First-principles data

## Hf5Si4 (space group P41212, #92), (001) facet, a half layer of Hf termination above Hf and Si
r2SCAN meta-GGA results
vacuum work function: 3.74 eV

## Ir3Ni4 (space group I4/mmm, #139), (101) facet, Ni termination above Ir, Ni, Ir, Ni and Ir
r2SCAN meta-GGA results
vacuum work function: 4.67 eV

## Be3O4Zn (space group I-42m, #121), (102) facet, O termination above ZnBe3O2
r2SCAN meta-GGA results
energy of the lowest unoccupied surface state below the CBM: 0.80 eV
direction-averaged surface stress (tensile positive): -0.2 N/m

## HK (space group Fm-3m, #225), missing K atom
r2SCAN with HSE06 band edges results
remark: further charges may be stable
ε(-/+) − E_v: 2.22 eV
E_c − ε(-/+): 2.28 eV

## B2CIr2La (space group I4/mmm, #139), (112) facet, B termination above LaIr2C
r2SCAN meta-GGA results
direction-averaged surface stress (tensile positive): 2.0 N/m

## YLaO3 (space group Ia-3, #206), random-alloy phase
HSE06 hybrid DFT results
calculated band-gap energy (incl. SOC): 5.15 eV
calculated minimum direct band gap: 5.33 eV
calculated bowing constant of the band gap: 0.55 eV

## GdVO4 (space group I41/a), (110) surface, ending in half a plane of O over half a plane of O and GdV, from the bulk band edges
r2SCAN meta-GGA results
electron affinity χ: 4.38 eV

## Hg3CdS4 (space group I-42m), (001) surface, ending in half a plane of Hg over 2 S, from the bulk band edges
r2SCAN+rVV10 results
electron affinity χ: 5.47 eV

## AlF5Mn (space group Cmcm, #63), (001) facet, a half layer of Mn termination above 2 F, from the bulk band edges
r2SCAN+U results
ionization potential (IP): 7.59 eV

## InGaZnO4 (space group P2/m), Zn on Ga's site next to a vacancy of In, an ordered alloy
HSE06 hybrid DFT results
remark: Zn_Ga–v_In can rearrange into a lower defect
E_b (Zn(Ga)[-] + v(In)[2-] → (Zn(Ga)-v(In))[3-], > 0 is attractive): -0.47 eV

## CdI2O2Pb2 (space group C2/m, #12)
HSE06 hybrid DFT results
calculated E_g (monolayer): 3.45 eV

## omeiite (As2Os), (010) facet, As termination above Os
r2SCAN meta-GGA results
energy of filled surface states above the top of the valence band: 0.29 eV
energy of the lowest unoccupied surface state below the CBM: 0.12 eV
direction-averaged surface stress (tensile positive): 0.9 N/m